Calculated properties

wurtzite GaN, Sb on the N site (Sb_N), charge +2, spin 1, about C1 symmetry, nucleus: Ga with 3 N at 1.91 to 1.92 Å and 1 Sb at 2.44 Å, 2.44 Å from the atom with the most spin by DD-PBE0 on HSE06 geometries (remark: the ground state is unsure) => quadrupole coupling eQVzz/h of ⁶⁹Ga 26.2 MHz, net spin on the atom (in its Voronoi cell) 0.021 electrons